Calculations on TaCp(CO) adsorbed on N-terminated ε-TaN(10-11) with rev-vdW-DF2 yield a shortest Ta–N bond length between adsorbate and surface of 2.03 Å, a shortest Ta(adsorbate)–Ta(surface) bond length of 2.93 Å, a shortest C–Ta bond length between adsorbate and surface of 2.25 Å, a shortest O–Ta bond length between adsorbate and surface of 2.15 Å, a longest Ta-C bond length in the adsorbate of 2.46 Å and a largest C-C bond length inside the adsorbate of 1.43 Å.